Simulation summary

Zn3Mg2Ca (P4/mmm)
functional: MACE-MPA-0 (machine-learned potential)
elastic constant C44: 33.10 GPa
Poisson's ratio (Hill average): 0.292

Cd2NiRh (P4/mmm)
functional: MACE-MPA-0 (machine-learned potential)
remark: doubtful: it relaxed to a cell whose proportions differ from the given one's by over 8%
elastic constant C44: 85.09 GPa
Poisson's ratio (Hill average): 0.365
longitudinal speed of sound in a polycrystal: 4.015 km/s
transverse speed of sound in a polycrystal: 1.853 km/s
elastic Debye temperature: 245.3 K

CoRuSc2 (P4/mmm)
functional: PET-OMAD-S (machine-learned potential)
elastic constant C44: 46.20 GPa
Poisson's ratio (Hill average): 0.311
longitudinal speed of sound in a polycrystal: 5.506 km/s
transverse speed of sound in a polycrystal: 2.883 km/s
elastic Debye temperature: 387.5 K

Zr2ScAl (P4mm)
functional: MACE-MPA-0 (machine-learned potential)
elastic constant C44: 60.61 GPa
Poisson's ratio (Hill average): 0.322
longitudinal speed of sound in a polycrystal: 5.197 km/s
transverse speed of sound in a polycrystal: 2.660 km/s
elastic Debye temperature: 319.2 K

RhAgS2 (P-3m1)
functional: SG4
elastic constant C44: 3.49 GPa
Poisson's ratio (Hill average): 0.446

Nb3C2 (R3m)
functional: PET-OMAD-S (machine-learned potential)
elastic constant C44: 9.23 GPa
Poisson's ratio (Hill average): 0.405
longitudinal speed of sound in a polycrystal: 5.779 km/s
transverse speed of sound in a polycrystal: 2.307 km/s
elastic Debye temperature: 332.8 K

ordered GaTe0.5S0.5 (R3m)
functional: PET-MAD-S 1.6 (machine-learned potential)
remark: doubtful: it relaxed to a cell whose proportions differ from the given one's by over 8%
elastic constant C44: 9.19 GPa
Poisson's ratio (Hill average): 0.341
longitudinal speed of sound in a polycrystal: 2.989 km/s
transverse speed of sound in a polycrystal: 1.467 km/s
elastic Debye temperature: 172.7 K

Ir5ZnAl4 (P4/mmm)
functional: PET-MAD-S 1.6 (machine-learned potential)
elastic constant C44: 129.9 GPa
Poisson's ratio (Hill average): 0.254
longitudinal speed of sound in a polycrystal: 5.201 km/s
transverse speed of sound in a polycrystal: 2.988 km/s
elastic Debye temperature: 415.2 K

AlLa2Mg (Fm-3m)
functional: PBEsol
elastic constant C44: 43.22 GPa
Poisson's ratio (Hill average): 0.251
longitudinal speed of sound in a polycrystal: 4.020 km/s
transverse speed of sound in a polycrystal: 2.317 km/s
elastic Debye temperature: 252.9 K

Al3Ag2Sr (P6/mmm)
functional: PET-OMAD-S (machine-learned potential)
elastic constant C44: 44.25 GPa
Poisson's ratio (Hill average): 0.251
longitudinal speed of sound in a polycrystal: 4.891 km/s
transverse speed of sound in a polycrystal: 2.820 km/s
elastic Debye temperature: 345.0 K

ordered Sn0.2Si0.3Ge0.5 (R3m)
functional: PET-OMAD-S (machine-learned potential)
elastic constant C44: 26.06 GPa
Poisson's ratio (Hill average): 0.288
Vickers hardness (empirical estimate): 4.598 GPa
longitudinal speed of sound in a polycrystal: 4.646 km/s
transverse speed of sound in a polycrystal: 2.534 km/s
elastic Debye temperature: 291.8 K

Ru2ScGeP (I4mm)
functional: PET-MAD-S 1.6 (machine-learned potential)
elastic constant C44: 53.30 GPa
Poisson's ratio (Hill average): 0.312
longitudinal speed of sound in a polycrystal: 5.737 km/s
transverse speed of sound in a polycrystal: 2.999 km/s
elastic Debye temperature: 398.2 K

Rh3Cd2Sb (P-3m1)
functional: SevenNet-l3i5 (machine-learned potential)
remark: doubtful: the cell is unstable against strain in DFT
elastic constant C44: 15.49 GPa
Poisson's ratio (Hill average): 0.444
longitudinal speed of sound in a polycrystal: 4.133 km/s
transverse speed of sound in a polycrystal: 1.310 km/s
elastic Debye temperature: 172.9 K

ZrAg5 (P4/mmm)
functional: EAM (force field)
elastic constant C44: 51.74 GPa
Poisson's ratio (Hill average): 0.381
longitudinal speed of sound in a polycrystal: 3.729 km/s
transverse speed of sound in a polycrystal: 1.636 km/s
elastic Debye temperature: 209.1 K

RbHg4P2Bi (R-3m)
functional: PET-MAD-S 1.6 (machine-learned potential)
elastic constant C44: 13.22 GPa
Poisson's ratio (Hill average): 0.298
longitudinal speed of sound in a polycrystal: 2.713 km/s
transverse speed of sound in a polycrystal: 1.454 km/s
elastic Debye temperature: 157.5 K

GaNaPH (P3m1)
functional: PET-MAD-S 1.6 (machine-learned potential)
elastic constant C44: 19.97 GPa
Poisson's ratio (Hill average): 0.214
longitudinal speed of sound in a polycrystal: 5.165 km/s
transverse speed of sound in a polycrystal: 3.117 km/s
elastic Debye temperature: 396.4 K